a stack of WS2, MoS2 and WS2 (bottom to top) in AbA CaC AbA stacking, sites lettered from the bottom, anions in capitals, strained to a common lattice by LDA (remark: not checked against measurements) -> valence-band maximum (VBM) vs. vacuum above the slab -5.457 eV, conduction band minimum relative to the top vacuum level -4.440 eV
single Nb atom on freestanding monolayer h-BN with one B vacancy by HSE06+rVV10 on r2SCAN+rVV10 geometries (remark: the same calculation in r2SCAN+rVV10 missed its lab check) -> binding energy at the most stable site, relative to the free atom (positive = bound) 11.07 eV, saddle-point energy for permeation relative to the free atom -9.57 eV, energy of the lowest-energy site referenced to the adatom on the pristine sheet -10.15 eV, relative energy of the pass-through transition state (zero: adatom on pristine sheet) -8.65 eV
gas-phase dissociative ionization e⁻ + Ru(CNMe) → Ru + CNMe⁺ + 2 e⁻, CNMe: methyl isocyanide by PBE0-D3(BJ)//ωB97X-D3(BJ) (remark: not checked against measurements; an atom's spin-orbit lowering may be too small) -> thermodynamic energy threshold E_thr at 0 K 13.12 eV
the gas-phase reaction cod → cyclo[CH2CHCHCH2CHCHCHCH] + H2, cod: 1,5-cyclooctadiene by PBE0-D3(BJ) -> transition-state imaginary frequency, given as a positive number 1016 cm-1, breaking C-H bond distance at the TS 1.654 angstrom, TS distance of the nascent H–H bond 0.896 angstrom
RhO(chd) adsorbed on Rh(211), chd: 1,3-cyclohexadiene by rev-vdW-DF2 (remark: this method missed its lab check) -> formation energy referenced to solid Rh and gas-phase CH4, H2O and H2 4.54 eV
am-InGaZnO4, O atom (of a hydroxyl; neighbours Ga at 1.87 Å (which has 4 O), In at 2.27 Å (5 O); H at 0.993 Å; 0.99 Å from the defect) at an O vacancy holding two H (charge +2; as one H on metal and a hydroxyl; the missing O was bonded to 3 In and 1 Ga; nearest metals In at 2.1 Å, In at 2.2 Å, Ga at 2.3 Å, In at 2.4 Å and Ga at 3.4 Å) by LAK on r2SCAN geometries (remark: such values missed their lab check; a learned potential made the glass) -> NQCC C_Q for ¹⁷O 5.50 MHz, EFG tensor asymmetry 0.84
free-standing α-Al2O3(0001) thin film (corundum, R-3c, 8 cation layers), planes indexed using lattice constants 4.8, 4.8, 13.0 Å, after adsorption of 1 HF on each face of the 20 Å² cell by r2SCAN on r2SCAN+rVV10 geometries (remark: not checked against measurements; sensitive to the arrangement of H) -> vacuum-level difference ΔE_vac between the two sides (absolute value) 0.00 eV
reaction Rh(acac)2* + H* → Rh(acac)* + Hacac* on Si-terminated MnP-type RhSi(011) (axes b < a < c), Hacac: acetylacetone (enol), acac: acetylacetonate by rev-vdW-DF2 (remark: this method missed its lab check) -> activation barrier with respect to the separately adsorbed reactants 1.28 eV